Simulation summary

optB88-vdW//r²SCAN+rVV10 predicts that HfCl4 adsorbed on a full inhibitor layer of butyl(dimethylamino)dimethylsilane (bound by SiMe2(nBu)(NMe2) + H* → SiC6H15* + C2H7N; 2.1 per nm²) on OH-terminated amorphous SiO2 (4.1 OH nm⁻²) (1.45 nm² cell) (remark: not checked against measurements; one patch of a glass that a learned potential made; the slab has a lower form) has a molecular adsorption energy (negative if bound) of -0.89 eV.

ωB97M-V//r²SCAN+rVV10 predicts that the reaction O-H* + HfCpCl3 → O-Hf(C5H5)Cl2* + HCl (HfCpCl3 = trichloro(cyclopentadienyl)hafnium) at a full inhibitor layer of (dimethylamino)trimethylsilane (bound by SiMe3(NMe2) + H* → SiC3H9* + C2H7N; 2.5 per nm²) on OH-terminated amorphous HfO2 (6.7 OH nm⁻²) (1.19 nm² cell) (remark: not checked against measurements; from a constrained structure, not a true saddle; one patch of a glass that a learned potential made) has a transition-state energy (relative to the separated reactants) of 0.52 eV, an activation barrier (from the adsorbed state) of 1.39 eV and a shift of the transition-state energy by the inhibitor (inhibited less uninhibited surface, each at its best site) of 1.69 eV.

r2SCAN meta-GGA predicts that the (110) twin interface in beta-Ga2O3 (remark: from thin grains and few k-points, so it can be tenths of an eV off; a lower structure may exist) has a highest occupied level relative to the bulk valence band maximum of 0.16 eV and a lowest empty level relative to the bulk conduction band minimum of -0.03 eV.

PBEsol ΔSCF on r²SCAN+rVV10 geometries predicts that a surface Zn atom (bonded to 3 O, and to Cl of the adsorbate; 1.7 Å below the adsorbate-free surface's top heavy atom) beside intact adsorbed MoO2Cl2 on clean amorphous InGaZnO4 (coverage 0.86 per nm²) (remark: its lab check passed, but had no case like this; one small patch, and a learned potential made the glass; partly dissociated, with a bond stretched by over 18%; its calibration, in a metal, may not carry over; at best metastable, as a reacted form is lower) has a core-level Zn 2p3/2 binding energy (from the vacuum level of the adsorbate-free surface, calibrated to one measured line) of 1027.59 eV.

r2SCAN meta-GGA gives a free-standing 2.23 nm thick (110) film of Mo [Im-3m] (10 atomic layers) (remark: this method missed its lab check on elements' work functions) a work function of 4.57 eV.

vdW-DF2 gives C2H4 adsorbed on the Ru(0001)(2×2)-O surface with O in hcp hollows at 1/4 ML (coverage 0.99 per nm², intact) a shortest bond from adsorbate C to surface Ru of 2.58 Å.

PBEsol on HSE06 geometries predicts that a vacancy–O defect pair (V_Si–O_i) in Si (charge +1, spin 1/2, about C2v symmetry, nucleus: Si with 4 Si at 2.36 to 2.37 Å, 5.76 Å from the atom with the most spin, mean of 2 alike) (remark: another electronic state than HSE06's) has a net spin on the atom (in its Voronoi cell) of 0.003 electrons.

transition-state theory on RPBE//r²SCAN+rVV10 gives the reaction SiH3CH3(g) → SiH2CH3* + H* (dissociative adsorption) at two bonded surface atoms (bare Ge and bare Ge) on otherwise hydrogen-covered silicon (110) surface (1.25 nm² cell) (remark: r2SCAN+rVV10 missed its lab check on barriers) a log10 of the rate of crossing the barrier in s⁻¹ (from the gas at 1 Torr, per free site, 400 °C) of -6.0, a log10 of the rate of crossing the barrier in s⁻¹ (from the gas at 1 Torr, per free site, 600 °C) of -4.1, a log10 of the rate of crossing the barrier in s⁻¹ (from the gas at 1 Torr, per free site, 800 °C) of -3.0 and a log10 of the rate of crossing the barrier in s⁻¹ (from the gas at 1 Torr, per free site, 1000 °C) of -2.1.

r²SCAN+rVV10//rev-vdW-DF2 predicts that dissociation of adsorbed AlCl4 into AlCl3* and Cl* on Al-terminated Al3Ta(110) (remark: the same calculation in rev-vdW-DF2 missed its lab check) has an activation barrier from the adsorbed reactant of 0.06 eV.

RPBE on r²SCAN+rVV10 geometries gives Ir adatom on free-standing 1L 1H-WSe2 with a V_W + 3V_Se defect complex of adjacent sites, cut from the upper face (remark: the same calculation in r2SCAN+rVV10 missed its lab check) a binding energy (at its deepest site, against the free atom, positive if bound) of 6.99 eV, an energy relative to the free atom (at the transition state for passing through) of -7.03 eV, an energy relative to an adatom on the pristine sheet (at its deepest site) of -5.14 eV and an energy relative to an adatom on the pristine sheet (at the transition state for passing through) of -5.19 eV.